Calculated properties

When BC₂N [Pmm2, orthorhombic] is calculated with MS2 (remark: doubtful: it includes the strain energy of another functional's geometry), the formation energy is -0.2 eV/atom.

When HfGeSi₂O₈ [I-4m2, tetragonal] is calculated with LDA (remark: doubtful: it includes the strain energy of another functional's geometry), the formation energy is -2.8 eV/atom.

We ran SevenNet-0 (machine-learned potential) on Mg₃Ti₂O₇ [Cmc2₁, orthorhombic] and found that its formation energy is -2.9 eV/atom.

We ran MACE-MPA-0 (machine-learned potential) on Cd₂Mg₃S₃Se₂ [R3m, rhombohedral] and found that its formation energy is -1.0 eV/atom.

We ran PBEsol on VNbSe₄ [P2₁/c, monoclinic] (FM) and found that its formation energy is -0.7 eV/atom.

We ran PBEsol on NbVC [P4/nmm, tetragonal] and found that its formation energy is -0.5 eV/atom.

When Sr2BiNbO6 [P4/mmm] is calculated with PBE, the formation energy is -2.3 eV/atom.

We ran PET-MAD-S 1.6 (machine-learned potential) on SnSi₃Ge₄ [I2₁2₁2₁, orthorhombic] and found that its formation energy is 0.0 eV/atom.